| formula | case | functional | remark | result |
|---|---|---|---|---|
| hydroxylated β-Ga2O3(010), with 5.8 terminal OH and 5.8 bridging OH per nm² | reaction O-H* + O-GaEt2* → (O)2GaEt* + C2H6 (later ligand exchange; following O-H* + GaEt3 → O-GaEt2* + C2H6; the grafted Ga is bonded to one O and one OH of the surface), 1.37 nm² cell | r2SCAN+rVV10 | - | length of the newly formed Ga-O bond in the product 1.95 Å |
| bixbyite In2O3(111) with a bridging hydroxyl coverage of 3.4 OH/nm² | reaction O-GaMe2* + H2O → O-GaMe(OH)* + CH4 (co-reactant's ligand exchange; following O-H* + GaMe3 → O-GaMe2* + CH4; the grafted Ga is bonded to one O and one OH of the surface), 1.78 nm² cell | r2SCAN+rVV10 | - | length of the newly formed Ga-O bond in the product 1.81 Å; length of the newly formed H-O bond in the product 0.96 Å |
| α-cristobalite SiO2(101) with 4.9 single silanols per nm² | reaction Hf-O-H* + GaMe3 → Hf-O-GaMe2* + CH4 (next cycle's ligand exchange; following O-H* + HfCl4 → O-HfCl3* + HCl and then O-HfCl3* + H2O → O-HfCl2(OH)* + HCl and then O-HfCl2(OH)* + H2O → O-HfCl(OH)2* + HCl and then O-HfCl(OH)2* + H2O → O-Hf(OH)3* + HCl; the grafted Hf is bonded to one O and one OH of the surface), 1.63 nm² cell | r2SCAN+rVV10 | - | length of the newly formed Ga-O bond in the product 1.84 Å |
| amorphous InGaZnO4 with 6.9 OH per nm² | reaction O-Ga(NMe2)2* + H2O → O-Ga(NMe2)(OH)* + HNMe2 (co-reactant's ligand exchange; following O-H* + Ga(NMe2)3 → O-Ga(NMe2)2* + HNMe2; the grafted Ga is bonded to one O and one OH of the surface), 1.16 nm² cell | r2SCAN+rVV10 | one patch of a glass that a learned potential made | length of the newly formed Ga-O bond in the product 1.82 Å |